Simulation summary

With HSE06, we obtain for MgCd4HgS6 in #8 a lattice constant a of 15.27 Å, a lattice constant b of 4.152 Å and a lattice constant c of 9.842 Å.

With MS0, we obtain for GaAl2Se3 in C2/m (remark: doubtful: it includes the strain energy of another functional's geometry) a formation energy of -0.75 eV per atom.

Calculations on the (11-20) surface of In2Al3P5 in R3m (8.0 Å film) with optB88-vdW (remark: doubtful: it includes the strain energy of another functional's geometry) yield a surface energy of 0.87 J/m².

Calculations on Zr2Co3Ni3 in #47 with r2SCAN yield a net magnetic moment of 0.31 μB per atom.

With PBEsol, we obtain for a (101) slab of La3Cu2 in #139 (7.1 Å film) a work function of 3.38 eV.

With r2SCAN+SOC, we obtain for NiCu3 in P4/mmm a density of states within about 0.2 eV of the Fermi level of 0.534 states/eV per atom.

Calculations on Cd4AlZn7S12 in P3m1 (far pair) with r2SCAN yield a lattice constant a of 7.819 Å, a lattice constant c of 19.70 Å and a shortest distance between the two Al atoms of 6.935 Å.

With HSE06, we obtain for Zr11TiPdIn3 in #99 a density of states within about 0.4 eV of the Fermi level of 0.827 states/eV per atom.

With PBEsol, we obtain for ordered Cd0.6Zn0.4Te in #8 a mean electron effective mass of 0.06 electron masses.

With HSE06, we obtain for Co substituting for Ni in Ni2GaSi in P4/mmm (1 in 16) a density of states within about 0.4 eV of the Fermi level of 0.202 states/eV per atom.

With HSE06, we obtain for a (110) slab of NbV5W4 in #123 (6.5 Å film) (remark: doubtful: it includes the strain energy of another functional's geometry) a surface energy of 3.17 J/m².

Calculations on VSnSe4 in #12 with r2SCAN (remark: doubtful: it includes the strain energy of another functional's geometry) yield a formation energy of -0.59 eV per atom.

Calculations on P substituting for S (site 4 of 4) in CdZn5S4Te2 in P3m1 (1 in 16) with r2SCAN yield a lattice constant a of 4.028 Å, a lattice constant c of 20.02 Å, a mean distance from the doped site to its 4 nearest neighbours of 2.412 Å and a change in volume per atom of -0.008 %.

Calculations on a (001) slab of TlTaSe3 in #62 (7.4 Å film) with PET-OMAD-S (machine-learned potential) yield a surface energy of 0.11 J/m².

Calculations on RuZn2Si in #194 with PBEsol yield an elastic constant C44 of 62.93 GPa, a Poisson's ratio (Hill average) of 0.342, a longitudinal speed of sound in a polycrystal of 5.455 km/s, a transverse speed of sound in a polycrystal of 2.673 km/s and an elastic Debye temperature of 367.4 K.

Calculations on Fe3Pt4Ni2 in C2/m with MACE-MPA-0 (machine-learned potential) yield a volume of 13.6 Å³ per atom.